Simulation summary

Within r2SCAN+rVV10, Ba4As2O (Cmce) is found to have an electron effective mass of 0.36 mₑ.
tetragonal AsBi2Mg4Rb (P4/mmm) was studied in r2SCAN+rVV10, where its electron effective mass equals 0.23 mₑ.
Within r2SCAN+U, tetragonal K2MoO6U (I4/mmm) is found to have an electron effective mass of 1.90 mₑ.
orthorhombic CsCuNd2Se4 (Cmcm) was studied in r2SCAN+rVV10, where its electron effective mass equals 0.57 mₑ.